Computed values

LC-ωPBE-D3(BJ)/SMD//B3LYP-D4 predicts that the wet-etch step in which aqueous NH₂OH, reacting through its O, breaks the Si-O bond of Si(OH)₃-OSiH₃ (cluster model for SiO₂) (1 M etchant, 3 more waters treated explicitly, associative channel) (remark: this method missed its lab check) has a Gibbs energy barrier at 25 °C (largest rise from the reactants or any minimum reached first) of 88.5 kJ/mol and a log10 of the Eyring rate per bond in s⁻¹ (25 °C, 1 mol/L of etchant) of -2.7.

optB88-vdW//r2SCAN+rVV10 predicts that bis(ethylcyclopentadienyl)ruthenium adsorbed on a full inhibitor layer of pentanenitrile (bound by BuCN → C5H8N* + ½ H2; 2.5 per nm²), less one molecule per cell, on bare Ru(0001) (1.57 nm² cell) (remark: not checked against measurements) has a molecular adsorption energy (negative if bound) of -1.06 eV.

transition-state theory on r2SCAN+rVV10 predicts that the reaction O-H* + Hf(NMe2)4 → O-Hf(NMe2)3* + HNMe2 (Hf(NMe2)4 = tetrakis(dimethylamido)hafnium) at a full inhibitor layer of (dimethylamino)trimethylsilane (bound by SiMe3(NMe2) + H* → SiC3H9* + C2H7N; 2.5 per nm²), less one molecule per cell, on amorphous HfO₂ surface with an OH density of 6.7 nm⁻² (10 Pa gas pressure, 1.19 nm² cell) (remark: not checked against measurements; from a constrained structure, not a true saddle; one patch of a glass that a learned potential made; with estimated vibrations) has a log10 of the net rate per site in s⁻¹, ignoring competing reactions (150 °C) of 4.1, a log10 of the net rate per site in s⁻¹, ignoring competing reactions (250 °C) of 4.1 and a log10 of the net rate per site in s⁻¹, ignoring competing reactions (350 °C) of 3.4.

HSE06 on r2SCAN geometries gives H interstitial at the Si-core 30° basal Shockley partial dislocation in hexagonal C1 Si1 [P6₃mc, hexagonal] (4H polytype, Burgers vector 1/3⟨1-100⟩, line along ⟨11-20⟩, glide plane (0001), core structure: glide set, with its core atoms paired along the line, one defect per 12.3 Å of line) (remark: the same calculation in r2SCAN missed its lab check in Si) a binding energy to the dislocation (positive if they attract, charge +1) of 1.43 eV and a binding energy to the dislocation (positive if they attract, charge -1) of 0.28 eV.

HSE06 ΔSCF on r2SCAN+rVV10 geometries gives a C atom (in C8H25MoN4; bonded to 3 H and N; one of 8 alike) of reacted Mo(NMe2)4 (turned into C8H25MoN4 (with H from the slab, on O)) on OH-terminated amorphous Al₂O₃ (7.2 OH nm⁻²) (adsorbed at a surface density of 0.90 × 10¹⁴ per cm²) (remark: its lab check passed, but had no case like this; one small patch, and a learned potential made the glass; the surface is metastable, as it has a lower form; other products may be lower) a core-level C 1s binding energy (from the vacuum level of the adsorbate-free surface, calibrated to one measured line) of 291.32 eV.

PBE0-D3(BJ)/SMD//B3LYP-D4 predicts that the aqueous cleavage of the Si-H bond of Si(OSiH3)3-H (a cluster model of silicon's native oxide) by F⁻ (1 M etchant, 3 more waters treated explicitly, associative channel) (remark: this method missed its lab check) has a Gibbs energy barrier at 25 °C (largest rise from the reactants or any minimum reached first) of 75.5 kJ/mol and a log10 of the Eyring rate per bond in s⁻¹ (25 °C, 1 mol/L of etchant) of -0.4.

CCSD(T)//ωB97X-D3(BJ) gives the OH⁺ + Li + 2e⁻ fragmentation channel of gas-phase Li(OH) under electron ionization (remark: not checked against measurements) a thermochemical threshold energy at 0 K of 17.35 eV.

ωB97M-V//ωB97X-D3(BJ) predicts that the gas-phase dissociation MoO2(NH2)2 → MoO2(NH2) + NH2 (remark: not checked against measurements) has a bond dissociation energy at 0 K of 3.72 eV.

LC-ωPBE-D3(BJ)/SMD//B3LYP-D4 with no outer waters predicts that the aqueous conversion of [Ca(C2H3O2)(H2O)6]⁺ (dodecahedral, singlet, ligand bound by 2 carboxyl O) to [Ca(C2H3O2)(H2O)5]⁺ (pentagonal bipyramidal, singlet, ligand bound by 2 carboxyl O) (balanced by liquid water; ligand, in any protonation state: acetate) (remark: not checked against measurements) has a standard Gibbs energy change at 25 °C of -8.8 kJ/mol.

r2SCAN with a full core hole gives an O atom (of a hydroxyl; neighbours In at 2.23 Å (which has 5 O), In at 2.28 Å (6 O), In at 2.52 Å (6 O); H at 0.974 Å; 0.97 Å from the defect) at interstitial H (charge +1; as a hydroxyl; nearest metals In at 2.4 Å, In at 2.6 Å, Ga at 2.9 Å, In at 3.0 Å and Ga at 3.1 Å) in InGaZnO₄ in the amorphous state (remark: such values missed their lab check; a learned potential made the glass) a shift of the onset of the O K-edge absorption (relative to the same atom without the defect) of 1.94 eV and a shift of the centroid of the O K-edge absorption (relative to the same atom without the defect) of 0.70 eV.

r²SCAN predicts that an O atom (bonded to 2 In and 2 Zn; to 1 In and 3 Zn without the defect; 2.68 Å from the defect) at an O vacancy (charge +2; the missing O was bonded to 1 In and 3 Zn; nearest metals Zn at 2.1 Å, In at 2.2 Å, Zn at 2.3 Å, Zn at 2.4 Å and In at 3.4 Å) in amorphous In-Zn oxide (In:Zn = 1:3) (remark: not checked against measurements; a learned potential made the glass; includes a lasting rearrangement of the glass; without the cell's charged background, about 0.2 eV higher per unit of positive charge; with the core hole its sign may differ) has an initial-state O 1s binding-energy shift (relative to its element's mean in the defect-free film) of 0.36 eV and an initial-state O 1s binding-energy shift (relative to the same atom without the defect) of 0.20 eV.

rev-vdW-DF2 predicts that the band of the symmetric N-H stretch of weakly hydrogen-bonded NH2 bonded to Si (the higher in wavenumber of 2 such; 3 modes per cell) at the reacting site before the step N-H* + HfCl4 → N-HfCl3* + HCl on alpha-cristobalite SiO₂ (101) surface carrying 4.9 × 10¹⁴ NH₂/cm² (1.6 nm² per periodic cell) (remark: such values missed their lab check in r2SCAN+rVV10; one of several forms of this termination) has a harmonic wavenumber (intensity-weighted mean) of 3341 cm-1.